{"compound": "amorphous SiO2 network", "system": "one HF molecule, static geometry at the minimum-energy site of one simulation cell, centre 2.58 Å from the closest atom of the guest-free glass, closest contact H···O = 1.67 Å", "method": "r2SCAN+rVV10", "remark": "a learned potential made the glass", "harmonic vibrational frequency of the guest's highest mode with the glass atoms frozen [1/cm]": 3600, "harmonic wavenumber ν̃ of the 2nd highest guest mode in a rigid glass matrix [1/cm]": 740, "3rd highest guest harmonic frequency in the frozen-host approximation [1/cm]": 620, "rigid-host harmonic frequency ω of guest mode 4 (in descending order of frequency) [1/cm]": 190, "rigid-host harmonic frequency ω of guest mode 5 (in descending order of frequency) [1/cm]": 80, "rigid-host harmonic frequency ω of guest mode 6 (in descending order of frequency) [1/cm]": 40}